{"compound": "Ni2Si", "space_group": "Pnma, No. 62", "system": "Fe diffusion by exchange with a vacancy, at a Ni lattice site with a paired Ni vacancy, cell axes ordered b < a < c", "method": "r2SCAN", "QTAIM charge of Fe in the ground-state configuration [e]": 0.26, "magnetic moment of Fe in the lowest-energy state [Bohr magnetons]": 2.16, "relaxation volume in the lowest-energy state [Å³]": -3.2, "shortest Fe-Si distance in the lowest-energy state [Å]": 2.36, "shortest Fe-Ni distance in the lowest-energy state [Å]": 2.56}
{"compound": "interstitial Fe impurity in hydrogenated silicon nitride dielectric (amorphous SiN:H, [H] = 20 at.%)", "system": "charge state q = 0, lowest-energy site per supercell, averaged over supercells", "method": "r2SCAN", "remark": "the glass is a bond-switching model; the guest binds to a flaw of the glass in some cells", "q_Bader(Fe) [e]": 1.02, "total spin moment of the cell [Bohr magnetons]": 3.5}
{"compound": "Ti2CN", "space_group": "I41/amd", "system": "Fe on C's site, an ordered alloy", "method": "r2SCAN", "Fe Bader charge [e]": -1.20, "magnetic moment on the Fe atom [Bohr magnetons]": 0, "Ω_rel [Å³]": 7.4, "shortest Fe-Ti interatomic distance [Å]": 2.22}
{"compound": "Ni2Al3", "space_group": "P-3m1, No. 164", "system": "point defect Fe_Ni", "method": "r2SCAN", "Fe Bader charge [e]": -2.96, "magnetic moment on the Fe atom [Bohr magnetons]": 1.53, "Ω_rel [Å³]": 2.1, "shortest Fe-Al interatomic distance [Å]": 2.43, "shortest Fe-Ni interatomic distance [Å]": 2.74}
{"compound": "W2N", "space_group": "I4_1/amd, No. 141", "system": "point defect Fe_N", "method": "r2SCAN", "Fe Bader charge [e]": -0.77, "magnetic moment on the Fe atom [Bohr magnetons]": 0, "Ω_rel [Å³]": 11.1, "shortest Fe-W interatomic distance [Å]": 2.15}